Calculated properties

- IrMoO4 [Cmmm], at a pressure of 20 GPa: PBE (remark: not the ground state) magnetic moment per atom 0.15 μB per atom
- monoclinic Li2MnO3, uniaxial [100] strain of +1.5%, laterally clamped: PBEsol (remark: not the ground state) magnetic moment per atom 0.50 μB per atom